Q: What does hybrid DFT (HSE06) give for oxygen vacancy in low-density amorphous InGaZnO4 (4.75 g/cm³) (average over 3 sites, each O site surrounded by 1 In + 2 Ga) (remark: a learned potential made the glass; not checked against measurements)?
A: The lowest single-step vacancy migration energy, charge state +2 is 0.43 eV.